Simulation summary

Calculations on ordered Cs2HgP0.5As0.5 in P-6m2, no. 187 with r2SCAN yield a DOS near E_F (about ±0.2 eV) of 0.658 states/eV per atom.

With LDA, we obtain for Ge2In2STe4 in P-3m1, no. 164 a DOS near E_F (about ±0.2 eV) of 0.249 states/eV per atom.

With HSE06, we obtain for AgLa2C in R-3m, no. 166 (fixed Y2AgC cell) a DOS near E_F (about ±0.2 eV) of 0.571 states/eV per atom and a ⟨v_F⟩ of 3.641 10⁵ m/s.

With PBEsol, we obtain for Au2RuCo in I-4m2, no. 119 (fixed RuRhAu2 cell) a DOS near E_F (about ±0.2 eV) of 1.017 states/eV per atom, a ⟨v_F⟩ of 2.748 10⁵ m/s, a near-E_F spin polarization of -35.95 % and a maximum site-projected spin moment of 1.895 μB.

Calculations on HfPdCu in I4mm with HISS+SOC yield a DOS near E_F (about ±0.2 eV) of 0.276 states/eV per atom and a ⟨v_F⟩ of 6.652 10⁵ m/s.

Calculations on AuPdZr2 in Fm-3m, no. 225 with LDA yield a DOS near E_F (about ±0.2 eV) of 1.161 states/eV per atom and a ⟨v_F⟩ of 3.971 10⁵ m/s.

With LDA, we obtain for PtSi4C4Sn in P3m1, no. 156 (+1% isotropic strain within the (11-20) plane) a DOS near E_F (about ±0.2 eV) of 0.150 states/eV per atom.

With LDA, we obtain for Cu2AlTi in P4/nmm, no. 129 (fixed TiNiCu2 cell) a DOS near E_F (about ±0.2 eV) of 0.537 states/eV per atom.

With r2SCAN, we obtain for WHfSi2 in P21/m a DOS near E_F (about ±0.2 eV) of 0.279 states/eV per atom.

Calculations on BaCo2C2 in I4/mmm with PBEsol yield a DOS near E_F (about ±0.2 eV) of 0.308 states/eV per atom, a G_VRH of 87.26 GPa, a Young's modulus E in the Hill approximation of 217.5 GPa, an elastic stiffness constant C11 of 304.3 GPa, an elastic stiffness constant C12 of 124.7 GPa and an elastic stiffness constant C13 of 60.86 GPa.

Calculations on Sn8Mg in I4/mmm, no. 139 (fixed MgIn8 cell) with PBEsol (remark: doubtful) yield a DOS near E_F (about ±0.2 eV) of 0.542 states/eV per atom.

With PBEsol, we obtain for InZn3La in I4mm, no. 107 a DOS near E_F (about ±0.2 eV) of 0.421 states/eV per atom, a G_VRH of 31.46 GPa, a Young's modulus E in the Hill approximation of 82.66 GPa, an elastic stiffness constant C11 of 132.2 GPa, an elastic stiffness constant C12 of 31.02 GPa and an elastic stiffness constant C13 of 60.32 GPa.